{"formula": "galena (PbS)", "case": "neutral point defect Pb_S, calculated in a cell of 32 atoms", "xc": "PBE", "average outward movement of the atoms coordinating the defect site [Å]": 0.127, "largest displacement of a host atom [Å]": 0.127}
{"formula": "BIn3Sb2As2", "sg": "Amm2", "xc": "PBEsol", "electronic density of states near the Fermi level (within about 0.4 eV) [states/eV per atom]": 0.167}
{"formula": "ordered Ba0.5Sr0.5Zr0.5Ti0.5O3", "sg": "Pmm2", "xc": "PBEsol", "density [g/cc]": 5.679, "average nearest-neighbor distance [Å]": 2.109, "a-axis lattice constant [Å]": 5.694, "unit-cell parameter b [Å]": 5.702, "c-axis length [Å]": 4.143, "avg. distance from Ba to its 12 NNs [Å]": 2.889}
{"formula": "ordered In0.5Ga0.5As0.25P0.75", "sg": "Fmm2", "xc": "PET-OMat-S (machine-learned potential)", "atomic volume [Å3/atom]": 24.3}
{"formula": "chalcopyrite CuGaS2", "sg": "I-42d", "case": "(110) facet, t_film = 7.5 Å", "xc": "PBE", "ionisation energy [eV]": 5.33}
{"formula": "wurtzite MgTe", "case": "(10-10) facet, t_film = 4.0 Å", "xc": "r²SCAN", "electron affinity (EA) [eV]": 2.58}
{"formula": "Ta6AlSiC4", "sg": "P-6m2", "case": "As substituting for Si, 1 in 4", "xc": "PBE", "substitution energy [eV]": 0.35}
{"formula": "Ta6CN2", "sg": "P-31m", "case": "S substituting for N, 1 in 6", "xc": "r²SCAN", "electronic density of states near the Fermi level (within about 0.4 eV) [states/eV per atom]": 0.330}
{"formula": "Mo4W2C3Si3", "sg": "P321", "xc": "PBEsol", "atomic volume [Å3/atom]": 12.3}
{"formula": "ordered Zr0.5Ti0.5Si2", "sg": "Pmmn", "case": "(010) facet, t_film = 5.4 Å", "xc": "LDA", "specific surface energy [J/m²]": 1.98}
{"formula": "ordered Sn0.5Si0.5O2", "sg": "I-4", "case": "(100) facet, t_film = 5.3 Å", "xc": "HSE06", "calculated smallest valence-to-conduction band gap at the same k-point [eV]": 4.311}
{"formula": "LiSbSn2O6", "sg": "R3", "case": "point defect Nb_Sn (site 1 of 2), 1 out of 6", "xc": "PBE", "a-axis lattice constant [Å]": 5.636, "c-axis length [Å]": 14.40, "mean dopant–neighbour distance over the 6 closest atoms [Å]": 2.029, "relative change in volume per atom [%]": 1.853}
{"formula": "MgSi", "sg": "P-1", "xc": "PBEsol", "electronic density of states near the Fermi level (within about 0.4 eV) [states/eV per atom]": 0.294}
{"formula": "ordered Mg0.5Zn0.5O", "sg": "R-3m", "case": "point defect Au_Zn, 12.5% Au doping, in-plane biaxial strain of -1.5%, (0001) orientation (pseudocubic {111})", "xc": "PBEsol", "net magnetic moment of the simulation cell (spin only) [Bohr magnetons]": 1, "maximum local spin moment [Bohr magnetons]": 0.460}
{"formula": "Tl2SeS", "sg": "Ima2", "xc": "LAK", "calculated electronic band gap [eV]": 0.83}
{"formula": "TlAlF4", "sg": "I4/mcm", "case": "point defect Si_Al, 1 out of 4", "xc": "mBJ", "remark": "doubtful", "net magnetic moment of the simulation cell (spin only) [Bohr magnetons]": 0.333, "maximum local spin moment [Bohr magnetons]": 0.019}
{"formula": "W12PS11Se12", "case": "two-dimensional crystal", "xc": "r²SCAN", "remark": "doubtful", "ionisation energy [eV]": 5.24}
{"formula": "InGaAl4As6", "sg": "C222", "xc": "PBEsol", "conduction-band effective mass [m0]": 0.08}
{"formula": "SrPtSb", "sg": "P-6m2", "case": "neutral point defect V_Sb, +0.75% biaxial strain in the (0001) plane of the ordered structure, 24-atom supercell", "xc": "PBE", "electronic density of states near the Fermi level (within about 0.4 eV) [states/eV per atom]": 0.530}
{"formula": "Ni2GeSi", "sg": "P21/m", "case": "neutral Ni vacancy (site 1 of 2), 32-atom cell", "xc": "PBEsol", "electronic density of states near the Fermi level (within about 0.4 eV) [states/eV per atom]": 0.327}
{"formula": "Heusler VNi2Sn", "sg": "Fm-3m", "xc": "AM05", "electronic density of states near the Fermi level (within about 0.4 eV) [states/eV per atom]": 1.222, "spin polarization near E_F [%]": 28.17, "maximum local spin moment [Bohr magnetons]": 0.617}
{"formula": "RuIr", "sg": "Pmmn", "case": "(001) surface, 19.0 Å film", "xc": "PBE", "average nearest-neighbor distance [Å]": 2.659, "film thickness (nucleus to nucleus) [Å]": 17.93, "minimum atomic pair distance r_min [Å]": 2.617}
{"formula": "CsCl-type LiAg", "xc": "WC", "remark": "doubtful: it includes the strain energy of another functional's geometry", "mixing energy relative to Li and Ag in the Im-3m structure [meV per atom]": -216.2}
{"formula": "Ni2Cu5", "sg": "C2/m", "case": "(100) facet, t_film = 4.1 Å", "xc": "MACE-MPA-0 (machine-learned potential)", "specific surface energy [J/m²]": 1.65}
{"formula": "YScTa2O8", "sg": "P2", "xc": "WC", "calculated largest energy gap near the Fermi level [eV]": 4.107, "calculated occupied-unoccupied gap [eV]": 4.107}
{"formula": "FeTeS", "sg": "Pmn21", "case": "(100) surface, 5.4 Å film", "xc": "optB86b-vdW", "remark": "doubtful: it includes the strain energy of another functional's geometry", "specific surface energy [J/m²]": 1.31}
{"formula": "Be", "sg": "P63/mmc", "case": "neutral point defect V_Be, calculated in a cell of 72 atoms", "xc": "PBEsol", "average outward movement of the atoms coordinating the defect site [Å]": -0.016, "largest displacement of a host atom [Å]": 0.037}
{"formula": "WMoSe2Te2", "sg": "Cm", "case": "sheet, 1 layer", "xc": "r²SCAN", "calculated smallest valence-to-conduction band gap at the same k-point [eV]": 1.378}
{"formula": "ordered SnS1.75Se0.25", "sg": "R3m", "case": "point defect P_S (site 2 of 3), 1 out of 14", "xc": "LDA", "a-axis lattice constant [Å]": 7.358, "c-axis length [Å]": 17.60, "mean dopant–neighbour distance over the 3 closest atoms [Å]": 2.569, "relative change in volume per atom [%]": 0.204}
{"formula": "ordered In1.5Ga0.5NAs", "sg": "Pm", "xc": "PBEsol", "ΔE_f [eV atom⁻¹]": 0.00}
{"formula": "Ga3PN2", "sg": "Cmc21", "xc": "LDA", "remark": "doubtful: it includes the strain energy of another functional's geometry", "ΔH_mix relative to GaP (P3m1) and GaN (P3m1) [meV per atom]": 123.9}
{"formula": "Cd3SSeTe", "sg": "P3m1", "case": "neutral point defect V_Cd (next to 3 S and 1 Se), 24-site supercell, all Δμ = 0 relative to the elemental phases", "xc": "PBEsol", "E_f [eV]": 3.00}